Computed values

| Crystal | Space group | System | Functional | Remark | Result |
|---|---|---|---|---|---|
| BaAgF6(010) surface | C2/m, #12 | 11.5 Å film | r2SCAN | - | mean density of states in a window of roughly ±0.2 eV centred on E_F 0.389 states/eV per atom |
| TaMoN2 | P-6m2 | (11-20) surface, 4.3 Å film | r2SCAN | - | mean density of states in a window of roughly ±0.2 eV centred on E_F 0.509 states/eV per atom |
| LaNi2In(11-20) surface | R-3m, #166 | 11.1 Å film | SCAN+rVV10 | - | mean density of states in a window of roughly ±0.2 eV centred on E_F 0.696 states/eV per atom |
| LaFe2Si | - | (11-20) film, about 8 Å thick (on the ordered crystal's own axes), with Os for the outermost Fe | r2SCAN | - | mean density of states in a window of roughly ±0.2 eV centred on E_F 0.620 states/eV per atom; spin polarization near the Fermi level -16.15 %; maximum site-projected spin moment 2.440 μB |
| ScHfIrCo | F-43m | (110) surface, 9.0 Å film | PBEsol | - | mean density of states in a window of roughly ±0.2 eV centred on E_F 0.599 states/eV per atom; spin polarization near the Fermi level -3.02 %; maximum site-projected spin moment 0.412 μB |
| Pd4Ag5(001) surface | I4/mmm, #139 | 6.0 Å film | HSE12s | doubtful | mean density of states in a window of roughly ±0.2 eV centred on E_F 0.252 states/eV per atom |
| Pt3Ni(100) surface | I4/mmm, #139 | 7.7 Å film | HSE06 | doubtful: the cells may be in different spin or electronic states, so their differences needn't come from the stated change | mean density of states in a window of roughly ±0.2 eV centred on E_F 0.448 states/eV per atom; spin polarization near the Fermi level -31.20 %; maximum site-projected spin moment 1.474 μB |
| NiSnSb | R-3m, #166 | - | r2SCAN | - | mean density of states in a window of roughly ±0.2 eV centred on E_F 0.481 states/eV per atom |
| Pt2AgCu4 | R3m | (11-20) surface, 4.0 Å film | HSE06 | - | mean density of states in a window of roughly ±0.2 eV centred on E_F 0.417 states/eV per atom |
| MgIr2 | P63/mmc | (10-10) surface, 13.4 Å film | optPBE-vdW | - | mean density of states in a window of roughly ±0.2 eV centred on E_F 0.849 states/eV per atom |
| TaMoSi | Ima2, #46 | - | r2SCAN | - | mean density of states in a window of roughly ±0.2 eV centred on E_F 0.710 states/eV per atom |
| Mg3La4Sc | - | (110) thin film, about 11 Å thick, with Y for the outermost La | HSE06 | - | mean density of states in a window of roughly ±0.2 eV centred on E_F 1.013 states/eV per atom |